r2SCAN+U run on triclinic Fe4Y3HoGe8O28 (P1, No. 1), Cl_i defect (remark: 4f moments left out) finished: volume that one added Cl atom takes up = 34.1 Å³, change of the cell's net moment with one Cl atom added = 1 μB
DFT (r2SCAN) run on orthorhombic Co2FeB (Pnma, No. 62), Cl_i defect (remark: with one B atom pushed out of its site) finished: volume that one added Cl atom takes up = 17.8 Å³
DFT (r2SCAN) run on monoclinic ordered NiGe0.5Si0.5 (P2_1/m, No. 11), Cl_i defect finished: volume that one added Cl atom takes up = 30.5 Å³, change of the cell's net moment with one Cl atom added = 0.00 μB
DFT (r2SCAN) run on rhombohedral ordered Mg0.5Cd0.5O (R-3m, No. 166), Cl_i defect (remark: with one O atom pushed out of its site) finished: volume that one added Cl atom takes up = 32.5 Å³
DFT (r2SCAN) run on ZnRuO4 (P2/c), interstitial Cl finished: volume that one added Cl atom takes up = 22.9 Å³, change of the cell's net moment with one Cl atom added = 2.97 μB
DFT (r2SCAN) run on tetragonal Ni4La3P4O2 (I4/mmm, No. 139), Cl_i defect finished: volume that one added Cl atom takes up = 24.0 Å³, change of the cell's net moment with one Cl atom added = 0.00 μB
DFT (r2SCAN) run on orthorhombic CuMnAs (Pnma, No. 62), Cl_i defect finished: volume that one added Cl atom takes up = 42.7 Å³, change of the cell's net moment with one Cl atom added = 0.17 μB
DFT (r2SCAN) run on hexagonal GaHf2C (P6_3/mmc, No. 194), Cl_i defect (remark: with one Ga atom pushed out of its site) finished: volume that one added Cl atom takes up = 6.4 Å³
DFT (r2SCAN) run on orthorhombic Pd2Te (Pnma, No. 62), Cl_i defect finished: volume that one added Cl atom takes up = 22.2 Å³, change of the cell's net moment with one Cl atom added = 0.00 μB
DFT (r2SCAN) run on tetragonal Fe2Sr2OSe2F2 (I4/mmm, No. 139), Cl_i defect (remark: with one F atom pushed out of its site) finished: volume that one added Cl atom takes up = 33.4 Å³